Simulation summary

- Al<sub>2</sub>CuTi<sub>3</sub> [P3m1, #156]: DFT (r2SCAN) lowest Γ-point phonon frequency excluding acoustic modes (imaginary reported as negative) 72.49 1/cm
- AlAsIn<sub>3</sub>N<sub>2</sub>P [P1, #1], ε = -3% along [001], all other strain components zero: DFT-PBEsol lowest Γ-point phonon frequency excluding acoustic modes (imaginary reported as negative) 72.93 1/cm
- Cd<sub>4</sub>Co [I4/m, #87], biaxial ε<sub>∥</sub> = +2.25%, (001) plane: PET-OMat-S (machine-learned potential) lowest Γ-point phonon frequency excluding acoustic modes (imaginary reported as negative) 22.61 1/cm
- LaLuNb<sub>2</sub>O<sub>8</sub> [Cm, #8], biaxial ε<sub>∥</sub> = +1%, (001) plane: DFT-PBEsol lowest Γ-point phonon frequency excluding acoustic modes (imaginary reported as negative) -36.80 1/cm, mean electronic dielectric constant ε<sub>∞</sub> 5.345, mean long-wavelength refractive index 2.312
- CaLaRhCo [Amm2]: DFT (r2SCAN) (remark: doubtful: it relaxed to a cell whose proportions differ from the given one's by over 8%) lowest Γ-point phonon frequency excluding acoustic modes (imaginary reported as negative) 73.47 1/cm
- As<sub>4</sub>GeHg<sub>2</sub>Si [I-4, #82], ε = +2% along [001], all other strain components zero: SOGGA lowest Γ-point phonon frequency excluding acoustic modes (imaginary reported as negative) 25.53 1/cm
- H<sub>2</sub>I<sub>5</sub>In [P1, #1]: MACE-MPA-0+D3(BJ) (machine-learned potential) lowest Γ-point phonon frequency excluding acoustic modes (imaginary reported as negative) 26.23 1/cm
- Br<sub>6</sub>Rb<sub>2</sub>Zr [I4/m, #87]: DFT-PBEsol lowest Γ-point phonon frequency excluding acoustic modes (imaginary reported as negative) 16.66 1/cm, mean electronic dielectric constant ε<sub>∞</sub> 3.626, mean long-wavelength refractive index 1.904, optical birefringence (extraordinary minus ordinary) -0.005
- InLuSe<sub>2</sub> [R3m, #160], +1% biaxial (0001) strain at constant perpendicular cell length: DFT (r2SCAN) lowest Γ-point phonon frequency excluding acoustic modes (imaginary reported as negative) 35.90 1/cm
- SrZn2F6 [C2/m], -2.4% biaxial strain in the (001) plane: DFT (r2SCAN) lowest Γ-point phonon frequency excluding acoustic modes (imaginary reported as negative) 77.44 1/cm, mean electronic dielectric constant ε<sub>∞</sub> 2.167, mean long-wavelength refractive index 1.472
- Al<sub>3</sub>GaN<sub>4</sub> [R3m, #160]: DFT (r2SCAN) lowest Γ-point phonon frequency excluding acoustic modes (imaginary reported as negative) 130.8 1/cm, directionally averaged lattice thermal conductivity κ<sub>L</sub> at 300 K 133.2 W/m·K, lattice thermal conductivity perpendicular to the c axis at 300 K 169.3 W/m·K, Tr(κ<sub>L</sub>)/3 at 300 K with zero isotopic mass variance 139.4 W/m·K
- Ni2Cu3 [C2/m]: EAM (force field) lowest Γ-point phonon frequency excluding acoustic modes (imaginary reported as negative) 169.9 1/cm